| Crystal | Theory | Minimum bond length from adsorbed-species aluminum to surface zirconium [Å] | Shortest adsorbate-surface Al-Al bond length [Å] | Longest intra-adsorbate Al-C bond length [Å] | max. C-C bond length (adsorbate) [Å] |
|---|---|---|---|---|---|
| AlCp adsorbed on Al-terminated D023-ZrAl3(110) | rev-vdW-DF2 | 2.71 | 3.01 | 2.29 | 1.43 |